{"formula": "MgFeGe", "sg": "P4/nmm", "xc": "r2SCAN meta-GGA", "average volume per atom [Å3/atom]": 16.0}